DFT results

SOGGA predicts that the neutral arsenic self-interstitial in orthorhombic AuAsTe in Pnma, #62 (supercell of 24 atoms) has a near-Fermi-level density of states (DOS, window half-width ≈ 0.4 eV) of 0.325 states/eV per atom.

r²SCAN+D3(BJ) predicts that the neutral oxygen self-interstitial in orthorhombic CaMo2O4 in Cmcm, #63 (supercell of 42 atoms) has a near-Fermi-level density of states (DOS, window half-width ≈ 0.4 eV) of 0.267 states/eV per atom.